First-principles data

| compound | symmetry | theory | remark | lowest ω_opt(Γ) (< 0 if imaginary) [cm^-1] |
|---|---|---|---|---|
| Cu2AgCo | P2 | MACE-MPA-0 (machine-learned potential) | - | 67.08 |
| Sn4Ni3Ru | R3 | PET-OMat-S (machine-learned potential) | - | 84.96 |
| SnMg4N4 | P-43m | GGA-PBE | doubtful | 118.7 |
| NbHfC2 | P4/mmm | GGA-PBE | - | 185.4 |